DFT results

Within PET-MAD-S 1.6+D3(BJ) (machine-learned potential), Li1 Na1 S1 in F-43m, No. 216 is found to have a formation enthalpy of -1.40 eV per atom.

Cd1 Hg2 Te4 Zn1 in P3m1, No. 156 was studied in DFT (LDA), where its formation enthalpy equals -0.23 eV per atom.

MgPd2In3 in P6/mmm was studied in DFT-r2SCAN, where its formation enthalpy equals -0.25 eV per atom.

Cd5 Hg1 Se4 Te2 in P3m1, No. 156 was studied in DFT-r2SCAN, where its formation enthalpy equals -0.60 eV per atom.

GaBr2 in C2/m was studied in PET-OMat-S+D3(BJ) (machine-learned potential), where its formation enthalpy equals -0.99 eV per atom.

Rb2Cu2SSe in Amm2 was studied in r2SCAN+D3(BJ), where its formation enthalpy equals -0.84 eV per atom.

Within DFT-r2SCAN, Mo1 N2 Nb1 in Pnnm, No. 58 is found to have a formation enthalpy of -0.83 eV per atom.

Al6 As1 Sb1 Te4 in C2/m, No. 12 was studied in BEEF-vdW, where its formation enthalpy equals -0.13 eV per atom.